Simulation summary

Co2C (space group Pnnm), -2.25% biaxial strain in the (001) plane
functional: PBEsol
lowest optical phonon at the zone centre (negative if imaginary): 168.7 cm⁻¹

Zn₂PN₃ (space group Cmc2₁), +2% biaxial strain in the (010) plane
functional: PBEsol
lowest optical phonon at the zone centre (negative if imaginary): 126.6 cm⁻¹
mean electronic relative permittivity: 5.538
long-wavelength refractive index (mean over directions): 2.353

Ir₃PtSn₈ (space group Pm3̄m)
functional: SevenNet-l3i5 (machine-learned potential)
lowest optical phonon at the zone centre (negative if imaginary): 46.99 cm⁻¹

CrB4 (space group Immm), -0.8% biaxial strain in the (001) plane
functional: HSE06
lowest optical phonon at the zone centre (negative if imaginary): 402.4 cm⁻¹

NiAlGe (space group F4̄3m), at 12 GPa
functional: HSE06
lowest optical phonon at the zone centre (negative if imaginary): 246.6 cm⁻¹

CaAgF4 (space group I4/mcm)
functional: PET-MAD-S 1.6 (machine-learned potential)
lowest optical phonon at the zone centre (negative if imaginary): 91.18 cm⁻¹

HfNbTi₂N₂ (space group Pm)
functional: PBEsol
lowest optical phonon at the zone centre (negative if imaginary): 87.02 cm⁻¹
electron-phonon coupling constant λ: 0.384
electrons' mean free path at 300 K: 4.556 nm

Pb₂SeTe (space group R3̄m)
functional: r²SCAN
lowest optical phonon at the zone centre (negative if imaginary): 14.26 cm⁻¹

Y₆BiO₁₂ (space group R3̄)
functional: MACE-MPA-0 (machine-learned potential)
lowest optical phonon at the zone centre (negative if imaginary): 107.1 cm⁻¹

TiMo₂Mn (space group F4̄3m)
functional: HSE06
lowest optical phonon at the zone centre (negative if imaginary): 210.9 cm⁻¹

CoGe₂ (cobalt digermanide) (space group Cmce)
functional: r²SCAN
lowest optical phonon at the zone centre (negative if imaginary): 117.2 cm⁻¹

WPdPt (space group Cmcm)
functional: HSE06
lowest optical phonon at the zone centre (negative if imaginary): 83.95 cm⁻¹

Pb2Cd2S3Te (space group Pm)
functional: HISS
lowest optical phonon at the zone centre (negative if imaginary): 26.33 cm⁻¹

TiPt₅P (space group P4/mmm), +0.75% shear strain between [110] and [001]
functional: r²SCAN
lowest optical phonon at the zone centre (negative if imaginary): 69.22 cm⁻¹

Li₂SnO₃ (lithium stannate) (space group Cmmm)
functional: SevenNet-0+D3(BJ) (machine-learned potential)
lowest optical phonon at the zone centre (negative if imaginary): 211.2 cm⁻¹

Y₂NiAg (space group Amm2), +2.25% shear strain between [001] and [100]
functional: MACE-MPA-0 (machine-learned potential)
lowest optical phonon at the zone centre (negative if imaginary): 85.82 cm⁻¹